Lu substituting for Nb in NbIr (P4/mmm) (1 in 16) was studied in GGA-PBEsol (remark: doubtful), where its substitution energy E_sub equals 0.3 eV.
a (110)-oriented Ta5Fe surface (P4/mmm, #123) (9.0 Å thick film) was studied in BEEF-vdW, where its magnetic moment per atom equals 0.1 μB/atom.
Neutral H in an interstitial position (H_i) in Na2TlAs (P21/m, #11) (32-atom supercell, referenced to the pure elements) was studied in r2SCAN meta-GGA, where its formation enthalpy equals 0.7 eV.
A neutral Si vacancy in Cr2Si2O7 (C2/m) (33-atom cell) was studied in HSE06 hybrid DFT (remark: not the ground state; doubtful), where its calculated largest gap near EF equals 1.336 eV, its calculated energy gap between occupied and unoccupied states equals 0.594 eV and its largest atomic spin magnetic moment equals 2.874 μ_B.
A neutral missing Pd atom (v_Pd) (site 4 of 5) in ordered Zr0.5Ti0.5Pd7 (P4/mmm, #123) (supercell of 32 atoms) was studied in r2SCAN meta-GGA, where its average outward breathing displacement of the defect's nearest neighbours equals -0.049 Å and its largest displacement magnitude among host-lattice atoms equals 0.079 Å.
The (10-10) surface of Mg3PtGa3Ge2 (P-62m) (5.8 Å film) was studied in GGA-PBEsol, where its E_surf equals 0.9 J/m².
Within r2SCAN meta-GGA, a neutral missing O atom (v_O) (site 1 of 2) in CsCo3O6 (C2/m, #12) (supercell of 30 atoms) is found to have a DOS near EF (about ±0.4 eV) of 0.444 states/eV per atom, a spin polarization ratio near the Fermi energy of -69.06 %, a total spin magnetic moment of the cell of 6 μ_B and a largest atomic spin magnetic moment of 0.981 μ_B.
Within r2SCAN meta-GGA, the (11-20) surface of Zr3VIn2C2 (P3m1) (6.5 Å film) is found to have a DOS near EF (about ±0.2 eV) of 0.640 states/eV per atom.